Simulation summary

ωB97M-V//r2SCAN+rVV10 run on fluorinated m-ZrO2(-111) with 18.0 F/nm², reaction Zr* + 4 F* + 2 CH3OH(g) → Zr vacancy + ZrF2(OCH3)2(g) + 2 HF(g) at a top Zr atom (originally bonded to 6 F; already out on the surface, 6.4 Å from its lattice site), in a rebuilt form of the surface, 1.33 nm² cell (remark: r2SCAN+rVV10 missed its lab check on which materials etch; the surface has many rebuilt forms, and lower ones may exist; the surface is metastable, as it has a lower form) finished: ΔE_overall per atom removed = 3.32 eV
r2SCAN+rVV10 run on GaF3(01-12), fivefold site, reaction Ga* + 3 F* + NH3(g) → Ga vacancy + GaF2(NH2)(g) + HF(g) at a top Ga atom (originally bonded to 5 F), 2.01 nm² cell (remark: this method missed its lab check on which materials etch) finished: ΔE_overall per atom removed = 5.02 eV
ωB97M-V//r2SCAN+rVV10 run on BaF2(111), reaction Ba* + 2 F* + 2 Si(CH3)3(OCH3)(g) → Ba vacancy + Ba(OCH3)2(g) + 2 SiF(CH3)3(g) at a top Ba atom (originally bonded to 7 F), 1.48 nm² cell (remark: r2SCAN+rVV10 missed its lab check on which materials etch) finished: ΔE_overall per atom removed = 6.66 eV
r2SCAN+rVV10 run on bare hexagonal La2O3(0001), reaction La* + 3 HCl(g) + PMe3(g) → La vacancy holding 3 H + LaCl3(PMe3)(g) at a top La atom (originally bonded to 6 O), 1.20 nm² cell (remark: not checked against measurements) finished: ΔE_overall per atom removed = -2.29 eV
rev-vdW-DF2//r2SCAN+rVV10 run on bulk CuCl2 in C2/m, etch reaction CuCl2(s) + NH3(g) → CuCl(NH2)(g) + HCl(g) (remark: only r2SCAN+rVV10 has a lab check's verdict) finished: ΔE_overall per atom removed = 1.99 eV
HSE06-D3(BJ)//r2SCAN+rVV10 run on 5-coordinate surface site on α-AlF3(01-12), reaction Al* + 3 F* + 3 iPrOH(g) → Al vacancy + Al(OiPr)3(g) + 3 HF(g) at a top Al atom (originally bonded to 5 F), 1.92 nm² cell (remark: r2SCAN+rVV10 missed its lab check on which materials etch) finished: ΔE_overall per atom removed = 6.62 eV
rev-vdW-DF2//r2SCAN+rVV10 run on amorphous ZrF4, reaction Zr* + 4 F* + 3 SiH4(g) → Zr vacancy + ZrH3F(g) + 3 SiH3F(g) at a top Zr atom (originally bonded to 6 F), 1.39 nm² cell (remark: r2SCAN+rVV10 missed its lab check on which materials etch; one site of one small amorphous model) finished: ΔE_overall per atom removed = 6.09 eV
ωB97M-V//r2SCAN+rVV10 run on MnCl2(10-14) facet, reaction Mn* + 2 Cl* + 2 HBr(g) → Mn vacancy + MnBr2(g) + 2 HCl(g) at a top Mn atom (originally bonded to 5 Cl), 1.58 nm² cell (remark: r2SCAN+rVV10 missed its lab check on which materials etch) finished: ΔE_overall per atom removed = 2.85 eV